DFT results

PBEsol run on rhombohedral ordered Hf0.375Zr0.625N in R-3m finished: density of states within about 0.4 eV of the Fermi level = 0.316 states/eV per atom
PET-MAD-S 1.6 (machine-learned potential) run on monoclinic Cs2Po5 in C2/m finished: lowest optical phonon at the zone centre (negative if imaginary) = 40.76 cm⁻¹
PBEsol run on triclinic PtCu2Ni4 in P-1 finished: energy of formation = -0.01 eV per atom
mBEEF run on cubic CaTl3 in Pm-3m, (311) facet, t_film = 8.6 Å (remark: doubtful) finished: density of states within about 0.2 eV of the Fermi level = 0.487 states/eV per atom
vdW-DF2 run on monoclinic InGa6As7 in Cm, neutral Ga vacancy (V_Ga) (site 5 of 6), cell size N_atoms = 42 (remark: doubtful: the moment doesn't fit the electron count, so bands are partly filled on this k-mesh) finished: theoretical gap between filled and empty levels = 0.000 eV
r2SCAN run on Ti5Ru6As, (001) film, about 13 Å thick (on the ordered crystal's own axes), with Mn for the outermost Ti finished: net moment = 0.67 μB per atom
PBEsol run on monoclinic Hf2CoAu in P21/m finished: volume = 17.4 Å³ per atom
MS-PBEl run on Mg2PbS3, (11-20)-oriented film, approximately 8 Å thick, indexed in the unit cell of the ordered structure finished: theoretical smallest direct gap = 1.849 eV
r2SCAN+D3(BJ) run on Ga2SeS in P-3m1, sheet, 2 layers finished: mean distance to the nearest neighbour = 2.393 Å, height between the outermost atoms = 12.66 Å, mean spacing of the layers = 8.079 Å
PET-OMat-S (machine-learned potential) run on monoclinic Ba6Sn3AlIn2 in Cm finished: volume = 45.9 Å³ per atom
HSE06 run on tetragonal ordered MgIn0.8Al0.2 in P4/mmm, (101) facet, t_film = 9.4 Å finished: theoretical band gap = 0.00 eV
r2SCAN run on rhombohedral Pb6SnS7 in R-3, Cl on the S site (Cl_S) (next to 6 Pb), substituted fraction x = 1/28 finished: lattice constant a = 11.17 Å, lattice constant c = 10.33 Å, mean distance from the doped site to its 6 nearest neighbours = 3.137 Å, change in volume per atom = 0.720 %